DFT results

CsKGaCl5 [Imm2]; DFT (PBEsol) (remark: doubtful: the cell and its end members may not have kept one structure); E_mix (ref. Cs2GaCl5 and K2GaCl5, both I4mm): 6.599 meV/atom